Simulation summary

[r2SCAN] InGaZnO4 in the amorphous state, In atom (bonded to 6 O; 3.53 Å from the defect) at interstitial H (charge -1; as a hydroxyl; nearest metals Ga at 2.2 Å, Ga at 2.5 Å, Ga at 2.7 Å, Zn at 2.8 Å and In at 3.0 Å) (remark: not checked against measurements; a learned potential made the glass; metals trap two of the electrons, and in HSE06 such forms are almost never as stable as charge +1; includes a lasting rearrangement of the glass; without the cell's charged background, about 0.2 eV higher per unit of positive charge; with the core hole its sign may differ): initial-state In 1s binding-energy shift (relative to its element's mean in the defect-free film) = -0.28 eV, initial-state In 1s binding-energy shift (relative to the same atom without the defect) = -0.07 eV
[r2SCAN ΔSCF] diamond (C), Si-vacancy complex (SiC–VC), charge -2, atom: Si with 6 C at 1.95 to 1.96 Å, part of the defect (remark: such values missed their lab check; the frozen core may make Si's shifts 10 to 20% too large): core-level Si 2p binding-energy shift (relative to Si on C's site at charge 0) = -1.88 eV, initial-state part of the Si 2p shift (relative to Si on C's site at charge 0) = -1.56 eV, final-state (screening) part of the Si 2p shift (relative to Si on C's site at charge 0) = -0.32 eV